Simulation summary

Crystal, Symmetry, Case, Functional, Result
C, Fd-3m, "O on C's site next to Sn on C's site, charge -1, spin 1/2, about C1 symmetry, nucleus: C with 3 C at 1.48 to 1.54 Å and 1 Sn at 2.22 Å, 2.97 Å from the atom with the most spin", PBEsol on HSE06 geometries, A_iso(¹³C) 33.6 MHz; ¹³C anisotropic hyperfine parameter b (A∥ = a + 2b) 7.33 MHz; atomic spin population (Voronoi partitioning) 0.062 electrons
β-SiC, -, "copper incorporated on the silicon sublattice (Cu_Si), 3C polytype, charge 0, spin 3/2, about Td symmetry, nucleus: C with 3 Si at 1.86 Å and 1 Cu at 2.01 Å, 2.01 Å from the atom with the most spin, mean of 4 alike", HSE06, A_iso(¹³C) 21.1 MHz; ¹³C anisotropic hyperfine parameter b (A∥ = a + 2b) 11.8 MHz; atomic spin population (Voronoi partitioning) 0.410 electrons; s contribution to the site's PAW-sphere spin magnetisation 0.016 electrons; PAW-sphere p spin population of the atom 0.221 electrons